| Compound | Space group | System | Functional | Remark | Result |
|---|---|---|---|---|---|
| tantalum tetratelluride (TaTe$_{4}$) | C2/c, #15 | erbium incorporated on the tantalum sublattice (ErTa), 1/6 substitution | DFT-PBEsol | doubtful | M$_{tot}$ per cell 2.775 μ_B; maximum local spin moment 2.641 μ_B |
| ordered Mg$_{0.5}$Zn$_{0.5}$O | C222, #21 | neutral zinc vacancy defect (VZn) (site 1 of 2), periodic cell with 24 atoms | DFT-PBEsol | - | M$_{tot}$ per cell 2 μ_B; maximum local spin moment 0.402 μ_B |
| Cd$_{3}$Hg$_{3}$S$_{4}$Te$_{2}$ | P3m1, #156 | arsenic incorporated on the tellurium sublattice (AsTe) (site 1 of 2), 1/6 substitution | DFT (LDA) | doubtful | M$_{tot}$ per cell 0.112 μ_B; maximum local spin moment 0.035 μ_B |
| wurtzite-derived Mg$_{2}$PN$_{3}$ | - | antimony incorporated on the magnesium sublattice (SbMg), with 25% antimony | vdW-DF2 | - | M$_{tot}$ per cell 0.903 μ_B; maximum local spin moment 0.258 μ_B |
| GeCu2O4 | C2/c | B substituting for Ge, 1 in 4 | r2SCAN+rVV10 | doubtful | M$_{tot}$ per cell 0.108 μ_B; maximum local spin moment 0.608 μ_B |
| ordered Mg$_{0.25}$Hg$_{0.25}$Zn$_{0.5}$S | I-42m, #121 | antimony incorporated on the sulfur sublattice (SbS), 1/16 substitution | DFT-r2SCAN | doubtful | M$_{tot}$ per cell 0.333 μ_B; maximum local spin moment 0.091 μ_B |
| Cs$_{2}$NaVF$_{6}$ | R-3m, #166 | neutral vanadium vacancy defect ($\mathrm{Va_{V}}$) (site 2 of 2), periodic cell with 40 atoms | DFT-r2SCAN | - | M$_{tot}$ per cell 3 μ_B; maximum local spin moment 1.384 μ_B |
| Ba$_{3}$VO$_{6}$ | Cmc2$_{1}$, #36 | cesium incorporated on the barium sublattice ($\mathrm{Cs_{Ba}}$) (7-fold site), with 16.7% cesium | DFT-PBEsol | doubtful: the cells may differ in a second way, such as a distortion that only some of them made, so their differences needn't come from the stated change | M$_{tot}$ per cell 1 μ_B |
| Sc$_{4}$NiIn$_{3}$ | P4/mmm, #123 | neutral scandium vacancy defect (VSc) (13-fold site), periodic cell with 32 atoms | DFT-PBEsol | doubtful | M$_{tot}$ per cell 2.691 μ_B |
| In$_{5}$AlP$_{2}$As$_{4}$ | P3m1, #156 | titanium incorporated on the indium sublattice (TiIn) (site 2 of 5), with 20% titanium | r2SCAN+D3(BJ) | - | M$_{tot}$ per cell 1 μ_B; maximum local spin moment 0.863 μ_B |
| spinel magnesium orthosilicate | - | gold incorporated on the silicon sublattice (AuSi), 1/8 substitution | DFT-PBEsol | - | M$_{tot}$ per cell 3 μ_B; maximum local spin moment 0.960 μ_B |
| Ba3AlN3 | P63/m | neutral Al interstitial, 42-atom cell | MS0 | - | M$_{tot}$ per cell 1 μ_B; maximum local spin moment 0.077 μ_B |
| 21R-SiC | R3m | Na substituting for Si (site 6 of 7), 14.3% Na | DFT (LDA) | doubtful: the cells may differ in a second way, such as a distortion that only some of them made, so their differences needn't come from the stated change | M$_{tot}$ per cell 0.277 μ_B; maximum local spin moment 0.206 μ_B |
| Ni5O8 | C2/m | neutral Ni vacancy (site 3 of 3), 26-atom cell | DFT-r2SCAN | not the ground state; doubtful: two programs disagree under PBEsol | M$_{tot}$ per cell 4 μ_B |
| K$_{2}$NaInBr$_{4}$ | P2/m, #10 | nickel incorporated on the indium sublattice (NiIn), 1/4 substitution | DFT-r2SCAN | - | M$_{tot}$ per cell 1 μ_B; maximum local spin moment 0.949 μ_B |
| TiVMo$_{2}$O$_{10}$ | P4, #75 | niobium incorporated on the molybdenum sublattice ($\mathrm{Nb_{Mo}}$), 1/4 substitution | DFT-PBEsol | - | M$_{tot}$ per cell 0.993 μ_B; maximum local spin moment 0.375 μ_B |
| Na$_{2}$YTlBr$_{6}$ | R3, #146 | cobalt incorporated on the thallium sublattice (CoTl), 1/4 substitution | r2SCAN+rVV10 | - | M$_{tot}$ per cell 2 μ_B; maximum local spin moment 1.936 μ_B |
| ordered Mg$_{0.5}$Cd$_{0.25}$Zn$_{0.25}$S | I-42m, #121 | antimony incorporated on the cadmium sublattice (SbCd), 1/5 substitution | DFT-PBEsol | - | M$_{tot}$ per cell 1 μ_B; maximum local spin moment 0.276 μ_B |
| KLiMnCl6 | P312 | neutral Cl interstitial, 27-atom cell | DFT-r2SCAN | - | M$_{tot}$ per cell 10 μ_B; maximum local spin moment 3.407 μ_B |
| ferroelectric lithium tantalate | R3c, #161 | barium incorporated on the tantalum sublattice (BaTa), 1/8 substitution | LAK | - | M$_{tot}$ per cell 3 μ_B; maximum local spin moment 0.597 μ_B |
| β′-molybdenum trioxide | - | silver incorporated on the molybdenum sublattice (AgMo) (site 1 of 2), 1/8 substitution | DFT-r2SCAN | - | M$_{tot}$ per cell 3 μ_B; maximum local spin moment 1.196 μ_B |
| NaBaScSi$_{2}$O$_{7}$ | P2$_{1}$/m, #11 | hydrogen incorporated on the oxygen sublattice (HO) (site 1 of 5), 1/14 substitution | SCAN+rVV10 | - | M$_{tot}$ per cell 1 μ_B; maximum local spin moment 0.211 μ_B |
| MnCo7 | Fm-3m | neutral C interstitial, 32-atom cell | DFT-PBEsol | doubtful | M$_{tot}$ per cell 44.51 μ_B |
| Mn$_{2}$CoAl | F-43m, #216 | platinum incorporated on the aluminum sublattice (PtAl), 1/8 substitution | DFT-r2SCAN | doubtful: the moment doesn't fit the electron count, so bands are partly filled on this k-mesh | M$_{tot}$ per cell 65.29 μ_B; maximum local spin moment 3.652 μ_B |